crystal & space group & method & result \\
\hline
intermetallic CoIrPd & I4mm & r²SCAN & states at Fermi level with spin-orbit coupling 0.79 per eV per atom \\
intermetallic PdPtAuZn & P4mm & r²SCAN & elastic constant (C11) 234 GPa; elastic constant (C12) 136 GPa; elastic constant (C13) 172 GPa; elastic constant (C33) 203 GPa; elastic constant (C44) 74.3 GPa; elastic constant (C66) 53.3 GPa \\
La2MgSnC & P4/mmm & r²SCAN & quadrupole coupling size (Mg) 21.8 MHz; highest NQR line (Mg) 6.55 MHz; field gradient Vzz (Sn) -4.85 ×10²¹ V/m²; field gradient's asymmetry (Sn) 0.00; field gradient Vzz (C) 2.06 ×10²¹ V/m²; field gradient's asymmetry (C) 0.00 \\
SrCu2Se2 & Pnma & r²SCAN shifted to the HSE06 gap & refractive index at long wavelengths 2.82; electronic permittivity 7.95; refractive index at 589 nm 3.17; birefringence at long wavelengths 0.129; birefringence at 589 nm 0.411; onset of direct absorption at 1 per μm 1.60 eV \\
mercury cadmium sulfide Hg$_{2}$CdS$_{3}$ & Cc & r²SCAN+rVV10 & bulk over shear modulus 4.43; longitudinal sound speed 3.49 km/s; transverse sound speed 1.46 km/s; mean sound speed 1.65 km/s; Debye temperature 167 K; minimum lattice thermal conductivity 0.41 W/(m K) \\
Sn$_{3}$Te$_{2}$I$_{2}$ & C2/m & r²SCAN+rVV10 & nearest neighbours (Sn–Te) 2.99 Å; nearest neighbours (Sn–I) 3.14 Å \\
potassium indium arsenide KInAs & C2/m & r²SCAN+rVV10 & hole mass (at 4° from [10−1]) 0.37 m_e; hole mass (at 24° from [101]) 1.6 m_e; hole mass (along b) 2.0 m_e \\
copper ruthenium oxide CuRuO$_{3}$ & Im$\bar{3}$ & r²SCAN+U & site moments (Ru) 1.11 μB; site moments (O) 0.13 μB \\